Relaxed structures from a DFT study of these cases:
- perovskite SrTiO3 with 4 Ca for Sr and 4 Hf for Ti in 8 formula units; one quasi-random cell, stress-free
- perovskite CaHfO3; stress-free

They can include metastable forms, forms that only their symmetry keeps from distorting, and reference structures, such as a clean host or a free molecule. Many lattices were held, and may come from another functional. Learned potentials proposed many of the starting structures, and made any amorphous part.

A crystal, started in the perovskite structure (4 Ca, 4 Hf, 24 O, 4 Sr and 4 Ti atoms), loosely relaxed in PBEsol with the lattice free:
40
Lattice="7.9142 -0.0194 0.0011 -0.0195 7.9089 0.0006 0.0011 0.0006 7.8599" pbc="T T T"
O 2.187 1.819 0.023
Sr 7.811 3.915 0.015
O 5.723 2.373 0.071
O 5.548 0.039 1.597
O 7.884 6.112 1.594
O 1.682 3.884 1.745
O 7.846 1.728 1.853
Hf 5.893 5.909 1.943
Ti 6.014 1.935 1.964
Ti 2.102 2.021 1.976
Hf 1.98 5.895 1.977
O 3.897 2.272 2.14
O 2.165 0.065 2.155
O 6.199 3.869 2.383
O 3.92 5.6 2.435
Sr 0.179 0.054 3.941
O 5.953 1.584 3.881
O 1.785 2.207 3.945
Ca 4.204 3.835 3.913
Ca 0.093 3.862 3.899
O 6.161 6.385 3.927
Sr 4.024 7.85 3.921
O 1.512 5.77 4.002
O 6.224 3.937 5.414
O 3.851 5.63 5.499
O 2.199 0.086 5.729
Ti 2.019 1.943 5.84
O 3.882 2.358 5.768
Hf 5.928 1.963 5.919
Ti 1.988 5.785 5.884
Hf 5.925 5.912 5.908
O 0.046 1.794 6.043
O 1.741 3.979 6.163
O 0.023 6.152 6.249
O 5.525 -0.009 6.28
Ca 3.764 3.835 7.796
O 2.381 6.137 7.812
Sr 0.239 0.07 7.856
Ca 3.846 0.096 7.854
O 5.53 5.371 7.853

A crystal, started in the perovskite structure (4 Ca, 4 Hf, 24 O, 4 Sr and 4 Ti atoms), relaxed in PBEsol with the lattice free:
40
Lattice="7.8901 -0.0451 0.0027 -0.0452 7.9012 -0.0023 0.0027 -0.0023 7.8738" pbc="T T T"
O 6.064 2.208 0.021
O 7.826 6.117 1.527
O 5.522 -0.01 1.555
O 3.874 2.304 1.741
O 1.596 3.861 1.738
Hf 1.929 5.882 1.908
Hf 5.836 5.86 1.913
O 2.224 0.047 2.038
Ti 5.986 1.93 1.954
Ti 2.071 2.007 1.962
O 7.825 1.641 2.098
O 6.194 3.819 2.338
O 3.87 5.487 2.362
O 5.605 1.629 3.835
O 2.097 2.196 3.871
Ca 0.162 3.743 3.892
Ca 4.098 3.707 3.873
O 1.502 5.789 3.943
O 6.097 6.353 3.887
Sr 3.924 7.721 3.892
Sr 0.128 7.878 3.919
O 6.232 3.897 5.38
O 3.817 5.555 5.447
O 2.241 0.056 5.719
O 0.04 1.735 5.691
Ti 1.932 5.771 5.845
Ti 1.989 1.892 5.892
Hf 5.877 1.938 5.866
Hf 5.859 5.856 5.86
O 3.86 2.369 6.02
O 1.642 3.961 6.021
O 0.001 6.188 6.214
O 5.46 7.854 6.258
O 1.88 1.817 7.807
Ca 3.694 3.909 7.809
Sr 7.794 3.957 7.821
O 5.528 5.306 7.82
O 2.392 6.013 7.764
Ca 3.775 0.143 7.853
Sr 7.849 0.113 7.853

A crystal, started in the perovskite structure (4 Ca, 4 Hf, 24 O, 4 Sr and 4 Ti atoms), relaxed in r2SCAN+rVV10 with the lattice free:
40
Lattice="7.8931 -0.0317 0.0012 -0.0317 7.9054 -0.0022 0.0012 -0.0022 7.8888" pbc="T T T"
O 6.009 2.251 0.018
O 7.842 6.13 1.539
O 5.53 0.004 1.558
O 3.877 2.312 1.791
O 1.597 3.865 1.792
Hf 1.941 5.884 1.914
Hf 5.853 5.873 1.918
O 2.222 0.047 2.007
Ti 5.979 1.939 1.95
Ti 2.065 2.008 1.955
O 7.828 1.661 2.059
O 6.197 3.836 2.339
O 3.884 5.506 2.355
O 5.655 1.628 3.843
O 2.071 2.15 3.885
Ca 4.091 3.726 3.881
Ca 0.16 3.767 3.898
O 1.527 5.822 3.95
O 6.109 6.358 3.893
Sr 3.925 7.751 3.897
Sr 0.124 7.903 3.92
O 6.23 3.909 5.398
O 3.829 5.571 5.462
O 0.039 1.736 5.743
O 2.242 0.056 5.774
Ti 1.994 1.906 5.892
Hf 5.883 1.949 5.876
Ti 1.945 5.778 5.855
Hf 5.873 5.871 5.868
O 3.863 2.372 5.993
O 1.644 3.961 5.992
O 0.012 6.183 6.216
O 5.484 7.87 6.264
O 1.908 1.863 7.829
Ca 3.745 3.888 7.832
Sr 7.818 3.953 7.837
O 5.542 5.345 7.834
O 2.387 5.979 7.781
Ca 3.776 0.118 7.856
Sr 7.876 0.115 7.859

A crystal, started in the perovskite structure (4 Ca, 4 Hf, 24 O, 4 Sr and 4 Ti atoms), relaxed in LDA with the lattice free:
40
Lattice="7.8122 -0.0487 0.0018 -0.0487 7.8251 -0.0027 0.0018 -0.0027 7.7992" pbc="T T T"
O 6.018 2.183 0.022
O 5.46 -0.01 1.53
O 7.745 6.061 1.496
O 3.846 2.288 1.721
O 1.573 3.823 1.719
Ti 5.912 1.909 1.932
Ti 2.038 1.984 1.928
Hf 1.908 5.826 1.891
Hf 5.772 5.798 1.892
O 2.21 0.048 2.025
O 7.761 1.623 2.085
O 6.142 3.779 2.328
O 3.828 5.419 2.358
O 5.542 1.601 3.797
O 2.087 2.177 3.845
Ca 0.167 3.699 3.849
Ca 4.064 3.657 3.834
O 6.036 6.305 3.848
O 1.468 5.728 3.907
Sr 3.879 7.638 3.857
Sr 0.126 7.805 3.877
O 6.179 3.854 5.308
O 3.774 5.487 5.379
O 0.042 1.713 5.633
O 2.22 0.042 5.669
Ti 1.969 1.888 5.819
Hf 5.818 1.915 5.809
Ti 1.908 5.731 5.792
Hf 5.792 5.792 5.804
O 3.822 2.352 5.974
O 1.623 3.914 5.974
O 0 6.129 6.168
O 5.39 7.772 6.21
O 1.862 1.796 7.742
Ca 3.63 3.87 7.733
Sr 7.712 3.921 7.745
O 5.461 5.223 7.744
O 2.384 5.959 7.69
Sr 7.762 0.12 7.776
Ca 3.722 0.158 7.774
